DFT results

| compound | symmetry | case | functional | remark | q$_{min}$ (lowest stable charge state) [e] |
|---|---|---|---|---|---|
| beta-silicon nitride | - | Pt incorporated on the Si sublattice | r2SCAN with HSE06 band edges | - | -4 |
| HfZrO4 | Cmmm | Ge on Zr's site | HSE06 | - | -2 |
| α-AlF3 | R-3c | Cl on F's site | DD-RSH-CAM | a further charge may be stable | 0.00 |
| CuAu-ordered Ga$_{0.5}$Al$_{0.5}$As | - | Mg in an interstitial position, alloy with an ordered atomic arrangement | HSE06 | a further charge may be stable; a lower state may be missing; the guest may have taken a host atom's site; this method missed its lab check | 0.00 |
| zinc-blende aluminum antimonide | - | N in an interstitial position | DD-RSH-CAM | a lower state may be missing; this method missed its lab check | -3 |
| monoclinic arsenic triselenide | P2$_1$/c | Sb incorporated on the Se sublattice, 4e site, 2-fold As coordination, ⟨d⟩ = 2.45 Å | r2SCAN+rVV10 with HSE06 band edges | a further charge may be stable; this method missed its lab check | -1 |
| monoclinic HfO2 | P21/c | Si on Hf's site | HSE06 | - | -2 |
| zinc-blende ZnSe | - | C in an interstitial position | HSE06 | a lower state may be missing; this method missed its lab check | -1 |
| zinc-blende indium phosphide | F$\bar{4}$3m | Nb incorporated on the In sublattice | HSE06 | - | 0.00 |
| hexagonal boron nitride | - | vanadium incorporated on the B sublattice | DD-RSH-CAM | a charge may not be stable; this method missed its lab check | -2 |
| rutile MgF2 | P42/mnm | interstitial O | DD-RSH-CAM | a lower state may be missing; the guest may have taken a host atom's site; this method missed its lab check | -2 |
| In3AlAs4 | P-43m | interstitial B, an ordered alloy | r2SCAN+rVV10 with HSE06 band edges | a lower state may be missing | 0.00 |
| 2H-molybdenum diselenide | - | C incorporated on the Mo sublattice | HSE06 | a charge may not be stable | -2 |
| Al$_7$BN$_8$ | Cm | Cl in an interstitial position, alloy with an ordered atomic arrangement | HSE06 | a lower state may be missing; this method missed its lab check | -1 |
| ordered Sc$_{0.125}$Al$_{0.875}$N | Cm | Ti in an interstitial position, alloy with an ordered atomic arrangement | HSE06 | a lower state may be missing; a charge may not be stable; a further charge may be stable; this method missed its lab check | -3 |
| polar orthorhombic zirconia | - | Au in an interstitial position | HSE06 | a lower state may be missing; the carriers may be the host's own; the guest may have taken a host atom's site; a further charge may be stable; this method missed its lab check | -1 |